DFT results

At the PBEsol level, orthorhombic W₂Ag (Cmmm) shows a N(E) within ~0.2 eV of EF of 0.463 states/eV per atom. At the LAK level, rhombohedral SrGeCO (R3m) shows a N(E) within ~0.2 eV of EF of 1.165 states/eV per atom and an average Fermi velocity of 1.622 10⁵ m/s. At the vdW-DF2 level, trigonal PtSeTe (P3m1) (at 1.5 GPa) (remark: doubtful: it relaxed to a cell whose proportions differ from the given one's by over 8%) shows a N(E) within ~0.2 eV of EF of 0.331 states/eV per atom and an average Fermi velocity of 4.309 10⁵ m/s. According to LDA, tetragonal Mg₂Bi (I4/mmm) has a N(E) within ~0.2 eV of EF of 0.426 states/eV per atom, an average Fermi velocity of 10.13 10⁵ m/s and a total-energy difference E − E_P6/mmm of -89.60 meV per atom. According to PBEsol, tetragonal MnNiO₂ (P4/mmm) (remark: doubtful) has a N(E) within ~0.2 eV of EF of 0.701 states/eV per atom and a spin polarization ratio near the Fermi energy of -5.98 %. According to PBE, trigonal Co₂PtSi₆ (P3̄m1) has a N(E) within ~0.2 eV of EF of 0.241 states/eV per atom. At the PBEsol level, PtCoO2 (R-3m) shows a N(E) within ~0.2 eV of EF of 0.198 states/eV per atom and an average Fermi velocity of 5.588 10⁵ m/s. At the LDA level, hexagonal Ti₂CS (P6₃/mmc) (remark: doubtful) shows a N(E) within ~0.2 eV of EF of 0.271 states/eV per atom. According to PBEsol, tetragonal ZrTiSe₄ (P4̄m2) has a N(E) within ~0.2 eV of EF of 0.129 states/eV per atom. At the PBEsol level, cubic CdAg₂Sn (Fm3̄m) shows a N(E) within ~0.2 eV of EF of 0.311 states/eV per atom and an average Fermi velocity of 10.94 10⁵ m/s. At the revPBE level, orthorhombic V₃B₄ (Immm) shows a N(E) within ~0.2 eV of EF of 0.415 states/eV per atom. At the r²SCAN level, orthorhombic Ag₃Au (Cmmm) (on the lattice of Ag3In) shows a N(E) within ~0.2 eV of EF of 0.269 states/eV per atom. According to LAK, trigonal HfZrTiN₃ (P3m1) (+1% uniaxial strain along [0001]) has a N(E) within ~0.2 eV of EF of 0.347 states/eV per atom. According to PBE, hexagonal Ni₆BSi₂ (P6̄2m) (+0.5% biaxial strain in the (0001) plane) has a N(E) within ~0.2 eV of EF of 0.462 states/eV per atom, a strain energy per atom of 0.271 meV per atom and an average in-plane stress (tensile positive) of 0.815 GPa. According to LDA, tetragonal AgO (P4₂/mmc) (+1.5% biaxial strain in the (001) plane, other dimensions held) has a N(E) within ~0.2 eV of EF of 0.439 states/eV per atom, an average Fermi velocity of 3.634 10⁵ m/s, a strain energy per atom of 4.907 meV per atom and an average in-plane stress (tensile positive) of 3.750 GPa. According to PBE, tetragonal CoNi₆Al (P4/mmm) has a N(E) within ~0.2 eV of EF of 1.168 states/eV per atom, a spin polarization ratio near the Fermi energy of -62.88 % and a maximum site-projected spin moment of 1.833 μ_B. According to r²SCAN, trigonal CoCuIn₃ (P3m1) has a N(E) within ~0.2 eV of EF of 0.369 states/eV per atom. According to r²SCAN, ReSSe (P63mc) has a N(E) within ~0.2 eV of EF of 0.691 states/eV per atom. According to WC, monoclinic PdIrCo₄Pt₂ (P2/m) has a N(E) within ~0.2 eV of EF of 1.124 states/eV per atom, a spin polarization ratio near the Fermi energy of -49.40 % and a maximum site-projected spin moment of 1.896 μ_B. At the PBE level, tetragonal NiSe (P4₂/mmc) shows a N(E) within ~0.2 eV of EF of 0.358 states/eV per atom and an average Fermi velocity of 2.518 10⁵ m/s. According to PBEsol, cubic Ni₃Pt (Pm3̄m) (on the lattice of Ni3Fe) has a N(E) within ~0.2 eV of EF of 1.621 states/eV per atom, a spin polarization ratio near the Fermi energy of -46.65 % and a maximum site-projected spin moment of 0.490 μ_B. According to LDA, hexagonal Ni₃AgBi (P6̄m2) has a N(E) within ~0.2 eV of EF of 0.760 states/eV per atom. At the r²SCAN level, AuCuSn2 (Pmma) shows a N(E) within ~0.2 eV of EF of 0.330 states/eV per atom. According to r²SCAN, trigonal RuCoNiGe₆ (P3m1) (+5.4% shear strain between [1-100] and [0001]) has a N(E) within ~0.2 eV of EF of 0.406 states/eV per atom.